{"formula": "Rb2Pt(CN)4", "sg": "Imma", "case": "S on N's site, site 8g at 0.25 0.53 0.25", "xc": "HSE06", "donor level (0/+) above Ev [eV]": 2.08, "donor level (0/+) below Ec [eV]": 1.40}
{"formula": "GaSe1−xSx (x = 0.104)", "sg": "P63/mmc", "case": "configurationally random alloy", "xc": "r2SCAN+rVV10", "heat of formation [eV atom⁻¹]": -0.69}